Computed values

HSE06 ΔSCF on r2SCAN geometries run on a-InGaZnO4 (low density, 4.75 g/cc), In atom (with a share of the trapped electrons; neighbours O at 2.14, 2.20 and 2.38 Å; nearest metal Zn at 2.75 Å; 3.74 Å from the defect) at an O vacancy holding one H (charge -1; as H on metal; the missing O was bonded to 2 In and 1 Ga; nearest metals Ga at 1.7 Å, In at 1.9 Å, Ga at 3.3 Å, Zn at 3.6 Å and In at 3.7 Å) (remark: not checked against measurements; a learned potential made the glass; it may ionize in a larger cell; metals trap two of the electrons, and in HSE06 such forms are almost never as stable as charge +1; without the cell's charged background, about 0.2 eV higher per unit of positive charge) finished: In 3d binding energy relative to the average for indium in the defect-free film = -1.42 eV
r2SCAN ΔSCF run on bixbyite In2O3 (Ia-3), Ir substituting for In, charge 0, on the In site with 6 O at 2.18 Å, atom: In with 6 O at 2.14 to 2.22 Å, 3.3 Å from the defect (remark: such values missed their lab check, which had only other elements) finished: In 3d XPS chemical shift vs. the equivalent site in the defect-free crystal = -0.14 eV, In 3d core-level shift with respect to the site-averaged pristine bulk value = -0.13 eV, initial-state In 3d binding-energy shift with respect to the corresponding site in the pristine crystal = -0.05 eV, final-state relaxation contribution to the In 3d BE shift from the perfect-lattice value at the same site = -0.09 eV
HSE06 ΔSCF on r2SCAN geometries run on amorphous indium zinc oxide with an atomic In:Zn ratio of 1:1, In atom (neighbours O at 2.10, 2.21, 2.28, 2.37 and 2.45 Å; H at 1.84 Å; nearest metal In at 3.12 Å; 1.84 Å from the defect) at interstitial H (charge -1; as H on metal; nearest metals In at 1.8 Å, Zn at 1.9 Å, In at 2.5 Å, In at 2.8 Å and Zn at 2.8 Å) (remark: not checked against measurements; a learned potential made the glass; usually not the lowest form at this charge; without the cell's charged background, about 0.2 eV higher per unit of positive charge) finished: In 3d binding energy relative to the average for indium in the defect-free film = 0.18 eV